{"formula": "ordered Mg0.5Cd0.5Sn0.5Ge0.5O3", "sg": "R3", "case": "[1-100] axis strained by +2%, remaining dimensions unchanged", "xc": "RPBE", "calculated band gap [eV]": 1.52}
{"formula": "D03 Fe3Ge", "xc": "GGA-PBE", "density of states within about 0.2 eV of the Fermi level [states/eV per atom]": 0.831, "mean Fermi velocity [10⁵ m/s]": 2.934, "spin polarisation near the Fermi level [%]": -19.76, "shear modulus (Hill average) [GPa]": 57.47, "elastic constant C11 [GPa]": 192.1, "elastic constant C12 [GPa]": 162.8}